Calculated properties

We ran r2SCAN+rVV10 on ordered RbTe0.5S0.5 [Pnma] and found that its electron band mass is 1.40 m₀.

We ran r2SCAN on LuAlO3 [Imma] and found that its electron band mass is 0.71 m₀.

When C13H12N2O4 [P21] is calculated with r2SCAN+rVV10, the electron band mass is 5.30 m₀.

We ran r2SCAN on TlSr2ScO5 [Ima2] and found that its electron band mass is 0.55 m₀.

We ran r2SCAN+rVV10 on PbS2 [Pnnm] and found that its electron band mass is 0.61 m₀.

When Sr4GeAs4 [P42/nmc] is calculated with r2SCAN+rVV10, the electron band mass is 0.60 m₀.

When K3EuSi2O7 [P63/mmc] is calculated with r2SCAN, the electron band mass is 11.00 m₀.

We ran r2SCAN+rVV10 on RbCeZnTe3 [Cmcm] and found that its electron band mass is 17.00 m₀.

When AgPuH2Cl8 [P-1] is calculated with r2SCAN+rVV10, the electron band mass is 12.00 m₀.

We ran r2SCAN+rVV10 on SbPoCl [P63mc] and found that its electron band mass is 0.13 m₀.

We ran r2SCAN on Sr2CaMoO6 [Pmmn] and found that its electron band mass is 1.30 m₀.

We ran r2SCAN+U on CsV(SO4)2 [R-3] and found that its electron band mass is 7.00 m₀.